r2SCAN gives ThSiO4 (space group I41/amd) a mean Th Bader volume of 16.8 Å³, a mean Si Bader volume of 2.9 Å³ and a mean O Bader volume of 15.3 Å³.